At the DFT-PBEsol level, CuIr3Hf4 (I4/mmm, No. 139) shows a C33 of 179.9 GPa, a C44 of 68.20 GPa and a Voigt-Reuss-Hill Poisson ratio ν_VRH of 0.387.

At the DFT-PBEsol level, La2Ru2GeSi (P4mm) shows a C33 of 91.19 GPa, a C44 of 20.49 GPa, a Voigt-Reuss-Hill Poisson ratio ν_VRH of 0.284, a longitudinal sound velocity vl (polycrystalline) of 4.171 km s⁻¹, a speed of sound (shear waves, polycrystal) of 2.292 km s⁻¹ and an elastic-constant Debye temperature TD of 275.3 K.

According to DFT-PBEsol, GaNb2N (P63/mmc, No. 194) has a C33 of 276.5 GPa, a C44 of 140.6 GPa, a Voigt-Reuss-Hill Poisson ratio ν_VRH of 0.292, a longitudinal sound velocity vl (polycrystalline) of 6.236 km s⁻¹, a speed of sound (shear waves, polycrystal) of 3.379 km s⁻¹ and an elastic-constant Debye temperature TD of 466.4 K.

At the DFT-PBEsol level, In2Ti2N (R-3m, No. 166) shows a C33 of 231.6 GPa, a C44 of 49.72 GPa, a Voigt-Reuss-Hill Poisson ratio ν_VRH of 0.286, a longitudinal sound velocity vl (polycrystalline) of 5.196 km s⁻¹, a speed of sound (shear waves, polycrystal) of 2.846 km s⁻¹ and an elastic-constant Debye temperature TD of 373.9 K.

At the DFT-r2SCAN level, Hf3N (P6322, No. 182) shows a C33 of 317.6 GPa, a C44 of 87.46 GPa, a Voigt-Reuss-Hill Poisson ratio ν_VRH of 0.278, a longitudinal sound velocity vl (polycrystalline) of 4.639 km s⁻¹, a speed of sound (shear waves, polycrystal) of 2.574 km s⁻¹ and an elastic-constant Debye temperature TD of 330.4 K.

At the DFT-PBEsol level, Ta7Mo (R-3m) shows a C33 of 319.9 GPa, a C44 of 73.09 GPa, a Voigt-Reuss-Hill Poisson ratio ν_VRH of 0.351, a longitudinal sound velocity vl (polycrystalline) of 4.366 km s⁻¹, a speed of sound (shear waves, polycrystal) of 2.091 km s⁻¹ and an elastic-constant Debye temperature TD of 270.6 K.

According to DFT-r2SCAN, Pb2Sn2SeTe3 (R-3m) has a C33 of 67.36 GPa, a C44 of 43.90 GPa, a Voigt-Reuss-Hill Poisson ratio ν_VRH of 0.238, a longitudinal sound velocity vl (polycrystalline) of 3.392 km s⁻¹, a speed of sound (shear waves, polycrystal) of 1.988 km s⁻¹ and an elastic-constant Debye temperature TD of 206.3 K.

According to DFT-PBEsol, Pt2TiMgSr (I-4m2, No. 119) has a C33 of 149.3 GPa, a C44 of 26.70 GPa, a Voigt-Reuss-Hill Poisson ratio ν_VRH of 0.364, a longitudinal sound velocity vl (polycrystalline) of 3.889 km s⁻¹, a speed of sound (shear waves, polycrystal) of 1.799 km s⁻¹ and an elastic-constant Debye temperature TD of 219.8 K.